DFT results

Calculations on a Si vacancy near the interface of SiO2 on 4H-SiC(1-100) (5.6 Å into the 4H-SiC from interface 2, at a site bonded to 4 C) with DFT-HSE06 (remark: one site in one model; this method missed its lab check) yield an E$_{vert}$(-1 → -2) − E$_{V}$ in 4H-SiC of 2.85 eV, a reorganization energy in the final charge state, q = -1 → -2 of 0.37 eV, an E$_{vert}$(-2 → -1) − E$_{V}$ in 4H-SiC of 2.12 eV, a reorganization energy in the final charge state, q = -2 → -1 of 0.36 eV and a ΔQ (-1/-2) of 1.0 amu^½ Å.